First-principles data

amorphous TiO2 with 4.1×10¹⁴ OH/cm², tetrakis(dimethylamido)titanium adsorbed on a full inhibitor layer of acetic acid (bound by AcOH + OH* → C2H3O2* + H2O; 4.1 per nm²), less one molecule per cell,, 1.46 nm² surface unit cell
functional: transition-state theory on optB88-vdW//r2SCAN+rVV10
remark: not checked against measurements; one patch of a glass that a learned potential made; with estimated vibrations
Arrhenius E_des for intact molecular desorption at 250 °C: 0.98 eV
decadic logarithm of the molecular desorption rate constant in s⁻¹ at 150 °C: 7.1
decadic logarithm of the molecular desorption rate constant in s⁻¹ at 250 °C: 9.4
decadic logarithm of the molecular desorption rate constant in s⁻¹ at 350 °C: 10.9

CH3C(C)CH3/Mo(110)
functional: optB88-vdW//rev-vdW-DF2
remark: the same calculation in rev-vdW-DF2 missed its lab check
formation energy relative to CH4(g) and H2(g): 2.27 eV